Relaxed structures from a DFT study of interstitial Li at the C core of the 30° Shockley partial in SiC (F-43m)

They can include metastable forms and reference structures, such as a clean host or a free molecule. Learned potentials proposed many of the starting structures, and made any amorphous part.

The defect in the dipole's cell (C288LiSi288, net moment 1 μB), relaxed in r2SCAN:
577
Lattice="16.4965 -15.1155 0.7512 15.6266 15.1155 -0.6638 0 0 12.3218" pbc="T T T"
C 9.615 7.241 -0.279
Si 20.344 5.349 -0.167
C 20.325 7.229 -0.171
Si 11.412 7.859 -0.193
Si 22.095 7.87 -0.225
C 11.427 9.751 -0.171
Si 18.621 2.831 -0.083
C 13.226 4.71 -0.148
C 18.576 4.715 -0.126
Si 15.008 5.337 -0.125
C 14.99 7.224 -0.134
Si 16.772 7.851 -0.128
C 16.777 9.738 -0.102
Si 13.223 10.372 -0.108
Si 18.556 10.365 -0.119
C 18.585 12.253 -0.065
Si 11.636 0.296 0.036
C 13.269 12.262 -0.036
Si 15.068 12.897 -0.016
C 9.912 -0.354 0.107
Si 9.967 -2.238 0.226
Si 20.634 -2.188 0.175
C 22.521 -5.331 0.313
C 24.322 -2.76 0.331
Si 8.24 -4.768 0.374
Si 24.316 -4.679 0.383
C 8.234 -2.918 0.376
C 6.461 -5.378 0.459
Si 4.737 -2.233 0.558
Si 26.15 -2.174 0.651
C 4.813 -0.332 0.674
Si 3.086 0.31 0.747
Li 7.08 1.065 0.749
C 31.68 -0.323 0.847
Si 29.927 0.317 0.898
C 3.24 2.206 0.91
C 26.303 -0.286 0.955
Si 5.046 2.824 0.972
Si 26.524 2.894 1.136
C 5.103 4.714 1.052
C 26.547 4.765 1.168
Si 6.904 5.327 1.183
Si 8.711 7.876 1.236
C 8.764 2.136 1.299
C 24.753 2.348 1.256
C 10.521 4.696 1.319
Si 22.997 5.39 1.286
C 22.985 7.258 1.296
Si 10.562 2.799 1.37
Si 21.274 2.846 1.399
C 15.906 4.709 1.423
C 21.238 4.729 1.364
Si 12.316 5.33 1.375
Si 17.68 5.339 1.415
C 12.305 7.223 1.361
C 17.66 7.222 1.407
Si 14.095 7.85 1.403
Si 19.435 7.85 1.381
C 14.107 9.74 1.431
C 19.431 9.73 1.406
Si 15.894 10.368 1.448
C 23.089 -0.31 1.488
Si 19.603 0.32 1.547
C 14.183 2.193 1.465
C 19.518 2.205 1.462
Si 15.954 2.824 1.468
C 15.935 12.259 1.511
Si 17.724 12.892 1.501
C 12.524 -0.328 1.606
C 17.848 -0.319 1.578
Si 14.281 0.307 1.572
Si 24.728 0.529 1.59
C 14.401 -12.903 1.693
Si 16.184 -12.273 1.672
C 16.232 -10.383 1.73
Si 18.018 -9.755 1.74
C 14.449 -5.349 1.75
Si 16.222 -4.72 1.735
C 16.176 -2.835 1.683
Si 12.608 -2.213 1.699
Si 17.945 -2.204 1.679
Si 9.016 0.219 1.654
Si 12.692 -9.737 1.779
C 12.693 -7.858 1.796
C 18.034 -7.865 1.762
Si 14.467 -7.232 1.764
Si 19.821 -7.238 1.796
C 19.813 -5.347 1.777
Si 10.888 -4.734 1.812
Si 21.599 -4.711 1.825
C 10.854 -2.854 1.772
C 21.558 -2.823 1.76
Si 23.335 -2.158 1.782
C 23.417 -7.882 1.912
Si 9.136 -7.241 1.892
C 9.123 -5.371 1.904
Si 7.352 -2.289 1.941
C 7.362 -0.477 1.946
C 25.221 -5.329 1.96
Si 5.577 -4.763 2.022
Si 27.028 -4.726 2.109
C 5.582 -2.893 2.069
C 27.066 -2.834 2.187
Si 28.884 -2.217 2.263
C 2.196 -0.326 2.277
Si 5.725 0.221 2.32
Si 0.444 0.313 2.324
C 29.028 -0.323 2.416
Si 27.296 0.323 2.504
C 5.965 2.143 2.509
C 27.378 2.224 2.645
Si 25.662 5.386 2.73
Si 7.812 2.744 2.788
Si 23.892 2.948 2.824
C 7.809 4.662 2.756
C 23.878 4.8 2.815
Si 9.607 5.318 2.834
C 9.608 7.226 2.802
C 22.165 2.224 2.939
C 13.221 4.704 2.933
Si 20.345 5.348 2.913
C 14.988 7.221 2.946
C 20.325 7.227 2.909
Si 11.405 7.853 2.888
Si 22.097 7.864 2.855
C 11.42 9.749 2.91
Si 22.225 0.332 3.038
C 11.485 2.177 2.956
C 16.859 2.196 3.019
Si 13.269 2.817 2.983
Si 18.622 2.831 2.997
C 18.576 4.714 2.954
Si 15.005 5.334 2.956
Si 16.769 7.848 2.952
C 16.774 9.736 2.979
Si 13.217 10.37 2.974
Si 18.554 10.36 2.963
C 18.583 12.249 3.02
C 13.258 12.262 3.047
C 15.195 -0.322 3.12
C 20.489 -0.31 3.115
Si 11.624 0.292 3.141
Si 16.948 0.311 3.103
Si 15.056 12.896 3.066
C 17.059 -12.906 3.2
Si 18.854 -12.277 3.213
C 13.514 -2.842 3.239
C 18.857 -2.833 3.244
Si 15.275 -2.207 3.21
C 9.871 -0.365 3.246
Si 13.528 -12.266 3.252
C 13.568 -10.377 3.303
C 18.907 -10.385 3.28
Si 15.347 -9.75 3.279
Si 20.702 -9.763 3.335
C 15.357 -7.862 3.3
Si 11.804 -7.237 3.347
Si 17.137 -7.235 3.299
C 11.788 -5.36 3.337
C 17.123 -5.348 3.284
Si 13.554 -4.725 3.29
Si 18.903 -4.72 3.3
Si 9.963 -2.244 3.326
Si 20.631 -2.194 3.26
C 10.033 -7.865 3.407
C 20.723 -7.866 3.35
Si 22.517 -7.237 3.426
C 22.523 -5.329 3.393
C 24.331 -2.75 3.407
C 6.46 -5.381 3.542
Si 8.233 -4.76 3.47
Si 24.319 -4.677 3.463
C 8.211 -2.878 3.491
Si 4.74 -2.259 3.655
Si 26.179 -2.186 3.729
C 4.836 -0.366 3.814
Si 3.09 0.303 3.843
C 31.653 -0.324 3.93
C 26.418 -0.319 4.046
Si 29.904 0.316 3.986
Si 24.773 0.527 3.955
C 3.247 2.199 3.994
Si 5.061 2.811 4.053
C 5.101 4.708 4.129
Si 26.538 2.901 4.221
C 26.552 4.769 4.249
C 24.782 2.341 4.341
Si 6.904 5.318 4.26
Si 8.708 7.872 4.315
C 8.751 2.115 4.401
C 10.517 4.687 4.402
C 21.236 4.727 4.445
Si 22.995 5.388 4.374
C 12.302 7.219 4.441
C 22.986 7.252 4.378
C 14.188 2.193 4.543
C 19.515 2.204 4.542
Si 10.555 2.788 4.461
Si 15.958 2.824 4.547
Si 21.27 2.846 4.482
C 15.907 4.709 4.503
Si 12.312 5.326 4.456
Si 17.681 5.337 4.494
C 17.659 7.22 4.488
Si 14.092 7.847 4.483
Si 19.434 7.846 4.462
C 14.104 9.737 4.51
C 19.429 9.724 4.487
Si 15.89 10.365 4.528
C 23.197 -0.274 4.594
Si 14.301 0.307 4.644
Si 19.592 0.32 4.636
C 15.926 12.255 4.589
Si 17.709 12.891 4.58
C 12.56 -0.333 4.671
C 17.842 -0.319 4.662
C 14.393 -12.903 4.774
Si 16.178 -12.272 4.753
C 16.229 -10.381 4.81
Si 18.016 -9.752 4.821
C 18.033 -7.862 4.842
Si 14.467 -7.232 4.845
C 14.45 -5.349 4.832
Si 16.222 -4.72 4.816
C 10.875 -2.872 4.843
C 16.176 -2.836 4.766
C 21.575 -2.809 4.84
Si 12.623 -2.219 4.774
Si 17.943 -2.204 4.761
Si 8.929 0.242 4.806
Si 12.695 -9.735 4.86
C 12.695 -7.857 4.878
Si 19.821 -7.235 4.877
C 19.816 -5.342 4.857
Si 10.897 -4.749 4.887
Si 21.605 -4.704 4.905
Si 23.364 -2.14 4.87
C 23.416 -7.887 4.991
Si 9.142 -7.262 4.963
C 9.138 -5.404 4.966
C 25.218 -5.332 5.041
Si 5.576 -4.777 5.108
Si 7.344 -2.314 5.107
Si 27.024 -4.729 5.195
C 5.578 -2.91 5.163
C 27.059 -2.836 5.28
C 2.166 -0.327 5.347
Si 28.874 -2.211 5.351
Si 0.427 0.314 5.396
Si 5.704 0.28 5.4
C 29.001 -0.317 5.517
Si 27.247 0.336 5.603
C 5.95 2.171 5.603
C 7.336 -0.5 5.674
C 27.376 2.229 5.732
C 7.807 4.668 5.837
Si 25.66 5.381 5.813
Si 7.798 2.751 5.859
Si 23.897 2.905 5.894
C 23.883 4.775 5.891
Si 9.605 5.319 5.913
C 9.608 7.227 5.882
Si 22.096 7.856 5.936
C 11.505 2.181 6.033
C 22.162 2.225 6.015
C 13.226 4.708 6.012
C 18.576 4.713 6.035
Si 15.007 5.336 6.035
Si 20.344 5.345 5.994
C 14.988 7.222 6.026
C 20.325 7.223 5.99
Si 16.769 7.848 6.032
Si 11.405 7.851 5.968
C 11.422 9.746 5.99
Si 18.549 10.359 6.042
Si 22.259 0.343 6.102
C 16.86 2.196 6.101
Si 13.278 2.822 6.061
Si 18.622 2.83 6.078
C 16.771 9.734 6.059
Si 13.218 10.368 6.053
C 18.566 12.245 6.096
C 13.262 12.259 6.125
Si 15.057 12.896 6.146
C 15.192 -0.321 6.207
C 20.505 -0.304 6.179
Si 11.675 0.294 6.192
Si 16.946 0.31 6.188
C 17.054 -12.904 6.279
Si 13.526 -12.266 6.337
Si 18.851 -12.274 6.292
C 13.514 -2.841 6.324
C 18.859 -2.831 6.324
Si 15.275 -2.207 6.294
Si 20.634 -2.188 6.336
C 9.979 -0.369 6.26
C 13.568 -10.377 6.385
C 18.904 -10.384 6.358
Si 20.701 -9.767 6.413
Si 15.346 -9.749 6.361
C 15.357 -7.862 6.381
C 20.722 -7.869 6.43
Si 11.802 -7.238 6.431
Si 17.137 -7.234 6.38
C 11.787 -5.36 6.424
C 17.124 -5.347 6.365
Si 13.554 -4.725 6.373
Si 18.904 -4.718 6.38
Si 9.995 -2.26 6.387
C 10.03 -7.866 6.493
Si 22.515 -7.24 6.504
C 22.52 -5.332 6.473
Si 8.261 -4.825 6.531
Si 24.315 -4.681 6.544
C 8.28 -3.004 6.526
C 24.322 -2.761 6.491
C 6.468 -5.397 6.619
Si 4.706 -2.239 6.72
Si 26.149 -2.174 6.812
C 4.725 -0.342 6.843
Si 3.035 0.315 6.916
C 31.66 -0.324 7.01
C 26.303 -0.286 7.115
Si 29.915 0.317 7.059
C 3.231 2.209 7.077
Si 5.055 2.815 7.136
C 5.098 4.711 7.215
Si 26.524 2.893 7.299
C 26.547 4.764 7.333
Si 6.903 5.321 7.337
C 7.371 -0.51 7.429
C 24.752 2.347 7.418
Si 22.997 5.386 7.448
Si 8.709 7.874 7.395
C 8.79 2.143 7.457
Si 10.573 2.808 7.532
C 10.528 4.701 7.479
C 21.238 4.727 7.526
Si 12.318 5.333 7.535
C 12.306 7.224 7.521
C 22.987 7.252 7.458
Si 19.436 7.849 7.541
C 23.089 -0.31 7.65
C 14.19 2.195 7.624
C 19.519 2.204 7.624
Si 15.959 2.825 7.628
Si 21.274 2.845 7.561
C 15.908 4.71 7.583
Si 17.682 5.339 7.575
C 17.661 7.222 7.567
Si 14.095 7.85 7.564
C 14.105 9.74 7.592
C 19.433 9.729 7.562
Si 15.891 10.367 7.609
C 17.85 -0.318 7.742
Si 9.011 0.262 7.713
Si 14.294 0.308 7.733
Si 19.604 0.32 7.71
C 15.926 12.257 7.672
Si 17.71 12.892 7.661
Si 16.179 -12.271 7.834
C 16.178 -2.835 7.847
Si 17.946 -2.203 7.842
C 12.547 -0.327 7.764
Si 24.728 0.529 7.753
C 14.396 -12.903 7.855
C 16.229 -10.381 7.892
Si 18.015 -9.753 7.902
Si 12.692 -9.738 7.942
C 18.032 -7.863 7.923
Si 14.467 -7.232 7.926
C 14.45 -5.349 7.914
C 19.812 -5.347 7.938
Si 16.223 -4.72 7.898
C 10.869 -2.86 7.934
C 21.558 -2.822 7.921
Si 12.62 -2.213 7.86
Si 23.335 -2.158 7.943
C 12.694 -7.859 7.96
Si 19.819 -7.238 7.957
Si 10.895 -4.741 7.974
Si 21.598 -4.71 7.984
Si 7.369 -2.315 8.007
C 23.415 -7.884 8.071
Si 9.142 -7.256 8.056
C 9.136 -5.396 8.066
C 25.22 -5.33 8.12
Si 5.581 -4.767 8.174
C 5.592 -2.895 8.206
Si 27.026 -4.727 8.27
C 27.064 -2.834 8.348
Si 5.794 0.261 8.291
Si 28.881 -2.217 8.425
C 2.157 -0.327 8.435
Si 0.421 0.315 8.486
C 29.025 -0.323 8.58
Si 27.294 0.323 8.667
C 5.993 2.148 8.666
C 27.377 2.224 8.808
Si 7.824 2.753 8.914
C 7.815 4.672 8.911
Si 25.662 5.387 8.896
Si 23.892 2.949 8.987
C 23.879 4.801 8.978
Si 9.613 5.326 8.99
C 9.611 7.232 8.962
Si 11.408 7.857 9.048
Si 22.098 7.868 9.014
C 11.502 2.188 9.11
C 22.166 2.225 9.101
Si 13.279 2.822 9.141
C 13.228 4.71 9.092
C 18.577 4.715 9.115
Si 15.009 5.337 9.115
Si 20.346 5.35 9.073
C 14.991 7.224 9.106
C 20.327 7.23 9.069
Si 16.772 7.851 9.112
C 16.777 9.738 9.138
C 11.422 9.752 9.071
Si 13.218 10.372 9.135
Si 18.558 10.364 9.119
Si 22.225 0.333 9.201
C 16.86 2.197 9.181
Si 18.622 2.831 9.158
C 13.259 12.263 9.209
C 18.59 12.252 9.169
Si 15.057 12.896 9.229
C 9.852 -0.339 9.326
C 15.193 -0.321 9.287
C 20.489 -0.31 9.277
Si 11.614 0.302 9.27
Si 16.948 0.311 9.268
C 17.053 -12.904 9.363
Si 13.527 -12.266 9.415
Si 18.85 -12.273 9.373
C 18.904 -10.382 9.442
Si 15.347 -9.749 9.442
C 17.123 -5.347 9.446
C 13.514 -2.84 9.405
C 18.857 -2.833 9.407
Si 15.274 -2.206 9.375
Si 20.631 -2.194 9.422
C 13.568 -10.377 9.466
Si 20.7 -9.763 9.494
C 15.357 -7.862 9.462
C 20.722 -7.865 9.511
Si 11.804 -7.234 9.513
Si 17.137 -7.234 9.461
C 11.788 -5.357 9.505
Si 13.554 -4.723 9.454
Si 18.903 -4.719 9.461
Si 9.957 -2.224 9.461
C 10.033 -7.863 9.577
Si 22.515 -7.233 9.582
C 22.522 -5.327 9.552
Si 8.232 -4.748 9.605
Si 24.319 -4.676 9.622
C 8.208 -2.861 9.589
C 24.331 -2.749 9.568
C 6.462 -5.375 9.697
Si 4.75 -2.248 9.782
C 4.851 -0.354 9.843
Si 26.179 -2.185 9.891
Si 3.099 0.305 9.958
C 31.653 -0.323 10.098
Si 24.774 0.528 10.118
C 3.254 2.2 10.148
C 26.418 -0.318 10.209
Si 29.904 0.317 10.152
Si 5.074 2.807 10.2
C 5.107 4.708 10.287
Si 26.538 2.902 10.384
C 26.552 4.77 10.413
Si 6.904 5.338 10.402
C 8.793 2.168 10.528
C 24.782 2.342 10.504
Si 22.995 5.395 10.536
C 22.984 7.262 10.54
Si 8.711 7.879 10.473
Si 10.58 2.814 10.61
Si 21.27 2.848 10.644
C 10.532 4.708 10.56
C 21.237 4.731 10.606
Si 12.322 5.337 10.615
C 12.309 7.228 10.601
C 17.661 7.223 10.648
Si 14.098 7.852 10.643
Si 19.436 7.852 10.622
C 19.433 9.732 10.645
C 14.186 2.195 10.705
C 19.515 2.206 10.704
Si 15.957 2.825 10.709
C 15.908 4.71 10.664
Si 17.682 5.34 10.655
C 14.11 9.742 10.671
Si 15.897 10.369 10.688
C 15.938 12.259 10.748
Si 17.728 12.893 10.735
C 12.526 -0.326 10.827
C 17.841 -0.318 10.825
C 23.198 -0.273 10.756
Si 14.282 0.308 10.804
Si 19.592 0.32 10.799
C 14.393 -12.903 10.936
Si 16.177 -12.271 10.915
C 16.175 -2.835 10.929
Si 12.608 -2.212 10.933
Si 17.942 -2.203 10.924
Si 8.948 0.285 10.858
C 16.23 -10.381 10.973
Si 18.016 -9.751 10.983
Si 12.695 -9.734 11.023
C 12.695 -7.855 11.041
C 18.034 -7.861 11.004
Si 14.467 -7.231 11.008
Si 19.822 -7.235 11.038
C 14.449 -5.348 10.995
C 19.817 -5.342 11.019
Si 10.888 -4.731 11.046
Si 16.222 -4.72 10.979
C 10.853 -2.852 10.998
C 21.575 -2.809 11.001
Si 23.364 -2.14 11.031
C 23.416 -7.876 11.147
Si 9.135 -7.239 11.127
C 9.122 -5.368 11.128
Si 21.605 -4.703 11.066
C 25.22 -5.327 11.201
Si 7.349 -2.264 11.194
C 7.35 -0.443 11.239
Si 5.579 -4.758 11.262
C 5.585 -2.887 11.304
Si 27.026 -4.725 11.356
C 27.061 -2.834 11.442
Si 5.71 0.25 11.418
Si 28.877 -2.21 11.513
C 2.206 -0.325 11.496
Si 0.451 0.314 11.554
C 29.003 -0.316 11.682
Si 27.249 0.336 11.766
C 5.978 2.181 11.755
C 27.378 2.229 11.893
Si 7.849 2.855 11.94
C 7.818 4.719 11.986
Si 25.658 5.389 11.973
Si 23.897 2.908 12.055
C 23.882 4.78 12.052
Si 9.624 5.343 12.071
C 11.497 2.185 12.194
C 22.162 2.226 12.176
Si 13.274 2.822 12.224
C 20.505 -0.304 12.34
Si 16.939 0.311 12.348
Si 22.259 0.344 12.263
C 16.857 2.196 12.263
C 17.062 -12.905 12.437
Si 18.857 -12.277 12.447
C 15.179 -0.321 12.366
Si 13.527 -12.267 12.498
C 13.569 -10.377 12.546
C 18.909 -10.385 12.518
Si 15.347 -9.75 12.523
C 15.358 -7.862 12.542
Si 17.138 -7.235 12.541
C 17.125 -5.347 12.526
Si 13.549 -4.721 12.533
Si 18.905 -4.718 12.541
C 13.504 -2.837 12.483
C 18.86 -2.831 12.484
Si 15.267 -2.206 12.454
Si 20.704 -9.766 12.571
C 20.724 -7.869 12.59
Si 11.8 -7.231 12.591
C 11.78 -5.351 12.582
C 10.026 -7.852 12.653
Si 22.516 -7.238 12.665
